At the harmonic transition-state theory on optB88-vdW//rev-vdW-DF2 level, the reaction AlH3(N(CH3)3)* → AlH2(N(CH3)3)* + H* on Mo(110) precovered with 2.3 acac per nm² (1.75 nm² cell, acac: acetylacetonate) (remark: the same calculation in rev-vdW-DF2 missed its lab check on clean surfaces' barriers; the layer has a lower arrangement that the search missed; may be too fast, as any rise to the separated fragments isn't counted) shows a log10 of the reaction probability per collision from the gas (300 °C, if the layer doesn't block it) of 0.0.
According to harmonic transition-state theory on RPBE//rev-vdW-DF2, SiHCl3(ads) → SiCl3(ads) + H(ads) on NiSi2(111) (Si termination, Si precoverage 15.6 nm⁻²) (surface cell area 1.15 nm²) (remark: may be too fast, as any rise to the separated fragments isn't counted) has a log10 of the reaction probability per collision from the gas (300 °C) of -14.1.
According to harmonic transition-state theory on optB88-vdW//rev-vdW-DF2, the reaction SiH3N(CH3)2* → N(CH3)2* + SiH3* on Ru/Si-terminated CsCl-type RuSi(110) precovered with 12.3 F per nm² (surface cell area 0.97 nm²) (remark: the same calculation in rev-vdW-DF2 missed its lab check on clean surfaces' barriers; the layer has a lower arrangement that the search missed; the surface itself rearranges; counts from the reactant's rearranged layer; the top may be too high, as its layer is in a higher form than the reactant's; may include a further rebuilding of the surface; only an estimate, as no saddle converged; may be too fast, as any rise to the separated fragments isn't counted) has a log10 of the reaction probability per collision from the gas (300 °C, if the layer doesn't block it) of -49.2.
According to harmonic transition-state theory on r2SCAN+rVV10//rev-vdW-DF2, HCHO* → HCO* + H* on Ru(0001) precovered with 11.8 F/nm² (surface cell area 1.02 nm²) (remark: the same calculation in rev-vdW-DF2 missed its lab check on clean surfaces' barriers; the barrier may be far too high, as the path may not begin at the reactant's lowest pose; any barrier to entering the layer is left out) has a log10 of the reaction probability per collision from the gas (300 °C, if the layer doesn't block it) of -1.7.